Calculated properties

With DFT-PBEsol, we obtain for InPt2Sc3 [P4/mmm, no. 123] a D(E) averaged from about 0.2 eV below to about 0.2 eV above EF of 0.702 states/eV per atom.
Calculations on the (110) face of InLaMgSr [F-43m, no. 216] (14.0 Å thick film) with DFT-PBEsol yield a D(E) averaged from about 0.2 eV below to about 0.2 eV above EF of 0.716 states/eV per atom.
With DFT-r2SCAN, we obtain for the (101) surface of CoNi5 [P4/mmm] (4.8 Å film) a D(E) averaged from about 0.2 eV below to about 0.2 eV above EF of 0.826 states/eV per atom, an electron spin polarization in an energy window around EF of -64.51 % and a maximum local spin moment of 2.066 Bohr magnetons.
Calculations on the (110) face of ZnPd2Fe [P4/mmm, no. 123] (5.9 Å thick film) with DFT-r2SCAN yield a D(E) averaged from about 0.2 eV below to about 0.2 eV above EF of 0.530 states/eV per atom, an electron spin polarization in an energy window around EF of -58.51 % and a maximum local spin moment of 3.394 Bohr magnetons.
With DFT-PBEsol, we obtain for the (110) surface of MoCr [Pm-3m] (12.7 Å film) a D(E) averaged from about 0.2 eV below to about 0.2 eV above EF of 0.890 states/eV per atom.
With DFT (LDA), we obtain for MoRh2Zn [P4/mmm] a D(E) averaged from about 0.2 eV below to about 0.2 eV above EF of 0.623 states/eV per atom, an average Fermi velocity of 5.293 10⁵ m/s, an isotropic shear modulus μ (Hill approximation) of 125.2 GPa, a VRH Young's modulus of 323.5 GPa, a C11 of 464.3 GPa and a C12 of 134.1 GPa.
Calculations on the (100) face of AlZn2Cu5 [I4/mmm, no. 139] (3.7 Å thick film) with DFT-r2SCAN (remark: doubtful) yield a D(E) averaged from about 0.2 eV below to about 0.2 eV above EF of 0.303 states/eV per atom.
With DFT-PBEsol, we obtain for the (100) face of TiWTa2C4 [I-4m2, no. 119] (11.0 Å thick film) a D(E) averaged from about 0.2 eV below to about 0.2 eV above EF of 0.361 states/eV per atom.
With DFT-HSE06, we obtain for a film with its surfaces parallel to the (010) planes of Ni5Mg (thickness of about 11 Å, with substitution of the outermost Ni by Pd) a D(E) averaged from about 0.2 eV below to about 0.2 eV above EF of 0.257 states/eV per atom, an electron spin polarization in an energy window around EF of 1.12 % and a maximum local spin moment of 0.894 Bohr magnetons.
Calculations on the (10-10) face of GaAuPd2Sc4 [R-3m, no. 166] (4.0 Å thick film) with DFT-HSE06 yield a D(E) averaged from about 0.2 eV below to about 0.2 eV above EF of 0.721 states/eV per atom.
Calculations on Sc5AsSe4 [Immm, no. 71] with DFT-r2SCAN yield a D(E) averaged from about 0.2 eV below to about 0.2 eV above EF of 0.536 states/eV per atom, an isotropic shear modulus μ (Hill approximation) of 49.03 GPa, a VRH Young's modulus of 124.0 GPa, a Hill-averaged Poisson ratio of 0.265, a polycrystalline longitudinal elastic wave velocity vl of 5.529 km/s and a vt (polycrystal) of 3.128 km/s.
Calculations on the (11-20) face of AlPdSrBa [R3m, no. 160] (6.6 Å thick film) with v2-sregTM yield a D(E) averaged from about 0.2 eV below to about 0.2 eV above EF of 0.973 states/eV per atom.
Calculations on La3Al2Sn2 [Immm] with HSEsol yield a D(E) averaged from about 0.2 eV below to about 0.2 eV above EF of 0.748 states/eV per atom.
With optB86b-vdW, we obtain for the (11-20) face of wurtzite MnTe [P6_3mc, no. 186] (8.9 Å thick film) (remark: not the ground state) a D(E) averaged from about 0.2 eV below to about 0.2 eV above EF of 0.638 states/eV per atom, an electron spin polarization in an energy window around EF of -69.35 % and a maximum local spin moment of 4.314 Bohr magnetons.
Calculations on the (001) face of In2Hf [I4_1/amd, no. 141] (13.4 Å thick film) with DFT-HSE06 yield a D(E) averaged from about 0.2 eV below to about 0.2 eV above EF of 0.331 states/eV per atom.
With DFT-PBEsol, we obtain for a film with its surfaces parallel to the (11-20) planes of AuPt2Fe (thickness of about 8 Å, with substitution of the outermost Au by Li) a D(E) averaged from about 0.2 eV below to about 0.2 eV above EF of 0.776 states/eV per atom, an electron spin polarization in an energy window around EF of -36.45 % and a maximum local spin moment of 3.114 Bohr magnetons.